Within r2SCAN+rVV10, Hg2AgBr6 (space group C2/c, #15) is found to have a nearest neighbours (Hg–Br) of 2.47 Å and a nearest neighbours (Ag–Br) of 2.57 Å.
Within DFT-r2SCAN, Ga2InZn2 (space group I4/mmm, #139) is found to have a states at the Fermi level per eV per atom of its element (Zn 3d) of 0.010, a states at the Fermi level per eV per atom of its element (In 5s) of 0.15, a states at the Fermi level per eV per atom of its element (In 5p) of 0.25, a states at the Fermi level per eV per atom of its element (Ga 4s) of 0.10 and a states at the Fermi level per eV per atom of its element (Ga 4p) of 0.28.